Calculated properties

* SiSe<sub>2</sub> in No. 14, N substituting for Se, 4e site at (0.42, 0.17, 0.4), most favorable growth conditions for the defect: r²SCAN+rVV10 with HSE06 band edges (remark: further charges may be stable) E<sub>f</sub>(q = 0, E<sub>F</sub> = E<sub>VBM</sub>) 2.21 eV, E<sub>f</sub>(q = -1, E<sub>F</sub> = E<sub>VBM</sub>) 3.03 eV